Within HSE06 hybrid DFT, Fe(SeO4)Cl (space group P4/nmm) is found to have a largest sphere-integrated Fe moment magnitude of 4.01 Bohr magnetons.
Within r2SCAN meta-GGA, Sc6RhPd5 (space group Cmmm) is found to have a volume of 17.6 A^3/atom.